Simulation summary

ScCoAs (Pnma) | r²SCAN + SOC | magnetic anisotropy constant 0.058 MJ/m³ | magnetic anisotropy energy 0.016 meV per magnetic atom | magnetic anisotropy field 0.59 T | magnetic hardness parameter 1.10 | bound on the energy product 12 kJ/m³
Cr2IrC (R3m) | r²SCAN + SOC | magnetic anisotropy constant 2.91 MJ/m³ | magnetic anisotropy energy 0.79 meV per magnetic atom
BaCoN3 (Cmcm) | r²SCAN + SOC | magnetic anisotropy constant 0.17 MJ/m³ | magnetic anisotropy energy 0.079 meV per magnetic atom
FeCo5In4 (P4/mmm) | r²SCAN + SOC | magnetic anisotropy constant -0.051 MJ/m³ | magnetic anisotropy energy -0.0075 meV per magnetic atom